DFT results

Calculations on I on Se's site in free-standing monolayer 2H-WSe2 with HSE (remark: a lower bound, as the guest's own compounds aren't counted; not checked against measurements) yield an E_form (neutral, W-rich, solid I reservoir) of 1.57 eV and an E_form (neutral, Se-rich, solid I reservoir) of 2.54 eV.
Calculations on vanadium on Mo's site in free-standing monolayer MoS2 (2H) under 4% biaxial tension with r2SCAN+rVV10 (remark: not checked against measurements) yield a formation energy of the neutral defect, referenced to bcc V and bcc Mo of -0.04 eV.
With HSE, we obtain for Bi-for-S substitution in a freestanding 2H-phase WS₂ monolayer (remark: not checked against measurements) a neutral formation energy referenced to solid Bi and α-S of 3.05 eV.
Calculations on In-for-Te substitution in a freestanding 2H-phase MoTe₂ monolayer with rev-vdW-DF2 (remark: not checked against measurements) yield an E_f^0 referenced to solid indium and solid tellurium of 2.49 eV.